First-principles data

orthorhombic Ag2BiHg2Al4SbTe6 in Pmm2 | HSE06 with spin-orbit coupling | band gap with spin-orbit coupling in HSE06 0.22 eV | spin splitting at the valence edge in HSE06 13 meV | linear coefficient of the valence edge's spin splitting in HSE06 1.30 eV Å | share of Rashba's pattern in the valence edge's spins in HSE06 65 % | share of the valence edge's spins on one axis in HSE06 98 % | overall share of the valence edge's spins on one axis in HSE06 97 %
CsMoOBr3F2 in P-1, (1-10) surface | r2SCAN+rVV10 (remark: perhaps lowered by a distortion) | surface energy 0.1 J/m²